Compound  Symmetry  Case  Theory  Result
Y2Ir2Sn  C2/c  193Ir Mössbauer spectrum  DFT-r2SCAN  Mössbauer quadrupole splitting of iridium -3.68 mm/s; electric field gradient V$_{zz}$ at Ir -21.1 ×10²¹ V/m²; η of the EFG at Ir 0.92
CaPtAuIn$_2$  P4/nmm  197Au Mössbauer spectroscopy  DFT-r2SCAN  Mössbauer quadrupole splitting of gold 0.20 mm/s; electric field gradient V$_{zz}$ at Au 1.87 ×10²¹ V/m²; η of the EFG at Au 0.00
Y2AuGa2  C2/m  197Au Mössbauer spectrum  DFT-r2SCAN  Mössbauer quadrupole splitting of gold 2.39 mm/s; electric field gradient V$_{zz}$ at Au 22.4 ×10²¹ V/m²; η of the EFG at Au 0.17
MnPd$_3$Au  C2/c  197Au Mössbauer spectroscopy  DFT-r2SCAN  Mössbauer quadrupole splitting of gold -0.84 mm/s; electric field gradient V$_{zz}$ at Au -7.68 ×10²¹ V/m²
SrAu$_4$ZnIn  I-4m2  197Au Mössbauer spectroscopy  DFT-r2SCAN  Mössbauer quadrupole splitting of gold 1.27 mm/s; electric field gradient V$_{zz}$ at Au 12.0 ×10²¹ V/m²; η of the EFG at Au 0.07
PdAu$_2$Bi$_2$Sb$_2$  C2/m  197Au Mössbauer spectroscopy  r2SCAN+rVV10  Mössbauer quadrupole splitting of gold 1.49 mm/s; electric field gradient V$_{zz}$ at Au 13.9 ×10²¹ V/m²; η of the EFG at Au 0.26
SrIrV$_2$O$_8$  P-3m1  193Ir Mössbauer spectroscopy  DFT-r2SCAN  Mössbauer quadrupole splitting of iridium 2.50 mm/s; electric field gradient V$_{zz}$ at Ir 14.4 ×10²¹ V/m²; η of the EFG at Ir 0.89
CaYAu$_2$  P4/mmm  197Au Mössbauer spectroscopy  DFT-r2SCAN  Mössbauer quadrupole splitting of gold -1.04 mm/s; electric field gradient V$_{zz}$ at Au -9.20 ×10²¹ V/m²; η of the EFG at Au 0.64
Ba2Ir2In  C2/c  193Ir Mössbauer spectrum  DFT-r2SCAN  Mössbauer quadrupole splitting of iridium -1.73 mm/s; electric field gradient V$_{zz}$ at Ir -10.5 ×10²¹ V/m²; η of the EFG at Ir 0.65
Y$_2$Rh$_2$Au  P4/mbm  197Au Mössbauer spectroscopy  DFT-r2SCAN  Mössbauer quadrupole splitting of gold 3.74 mm/s; electric field gradient V$_{zz}$ at Au 35.2 ×10²¹ V/m²; η of the EFG at Au 0.00
IrZn  P-6m2  193Ir Mössbauer spectroscopy  DFT-r2SCAN  Mössbauer quadrupole splitting of iridium 0.34 mm/s; electric field gradient V$_{zz}$ at Ir 2.20 ×10²¹ V/m²; η of the EFG at Ir 0.00
CuAuSe$_2$S$_2$  P2$_1$/m  197Au Mössbauer spectroscopy  DFT-r2SCAN  Mössbauer quadrupole splitting of gold 2.42 mm/s; electric field gradient V$_{zz}$ at Au 22.7 ×10²¹ V/m²; η of the EFG at Au 0.16
Pd$_2$Cu$_2$Au  C2/m  197Au Mössbauer spectroscopy  DFT-r2SCAN  Mössbauer quadrupole splitting of gold 0.85 mm/s; electric field gradient V$_{zz}$ at Au 7.79 ×10²¹ V/m²; η of the EFG at Au 0.41
Y$_5$Sc$_4$Ir$_4$  I4/m  193Ir Mössbauer spectroscopy  DFT-r2SCAN  Mössbauer quadrupole splitting of iridium -3.66 mm/s; electric field gradient V$_{zz}$ at Ir -21.8 ×10²¹ V/m²; η of the EFG at Ir 0.75
La$_8$IrAg$_2$  C2/m  193Ir Mössbauer spectroscopy  DFT-r2SCAN  Mössbauer quadrupole splitting of iridium 1.58 mm/s; electric field gradient V$_{zz}$ at Ir 9.70 ×10²¹ V/m²; η of the EFG at Ir 0.60
Ca6AuN  C2/m, No. 12  197Au Mössbauer spectrum  r2SCAN+rVV10  Mössbauer quadrupole splitting of gold 1.18 mm/s; electric field gradient V$_{zz}$ at Au 10.6 ×10²¹ V/m²; η of the EFG at Au 0.57
YAuBi$_2$  P4/nmm  197Au Mössbauer spectroscopy  r2SCAN+rVV10  Mössbauer quadrupole splitting of gold -0.44 mm/s; electric field gradient V$_{zz}$ at Au -4.19 ×10²¹ V/m²; η of the EFG at Au 0.00
Ta3Nb3Ir2  R32  193Ir Mössbauer spectrum  DFT-r2SCAN  Mössbauer quadrupole splitting of iridium -0.01 mm/s; electric field gradient V$_{zz}$ at Ir -0.073 ×10²¹ V/m²; η of the EFG at Ir 0.00
Pd$_5$Au$_4$Al$_4$  I4/m  197Au Mössbauer spectroscopy  DFT-r2SCAN  Mössbauer quadrupole splitting of gold 0.47 mm/s; electric field gradient V$_{zz}$ at Au 4.16 ×10²¹ V/m²; η of the EFG at Au 0.58
MoIr  P4/mmm  193Ir Mössbauer spectrum  DFT-r2SCAN  Mössbauer quadrupole splitting of iridium 0.03 mm/s
Sc$_2$RhIrAl$_4$  Amm2  193Ir Mössbauer spectroscopy  DFT-r2SCAN  Mössbauer quadrupole splitting of iridium -1.56 mm/s; electric field gradient V$_{zz}$ at Ir -10.1 ×10²¹ V/m²; η of the EFG at Ir 0.04
Cs$_4$AuI$_3$  Cmmm  197Au Mössbauer spectroscopy  r2SCAN+rVV10  Mössbauer quadrupole splitting of gold -0.07 mm/s; electric field gradient V$_{zz}$ at Au -0.59 ×10²¹ V/m²; η of the EFG at Au 0.85
AuGaSi  C2/m  197Au Mössbauer spectroscopy  DFT-r2SCAN  Mössbauer quadrupole splitting of gold 2.43 mm/s; electric field gradient V$_{zz}$ at Au 20.6 ×10²¹ V/m²; η of the EFG at Au 0.84
LaAuSe$_2$  Pbcm  197Au Mössbauer spectroscopy  r2SCAN+rVV10  Mössbauer quadrupole splitting of gold 4.39 mm/s; electric field gradient V$_{zz}$ at Au 40.0 ×10²¹ V/m²; η of the EFG at Au 0.46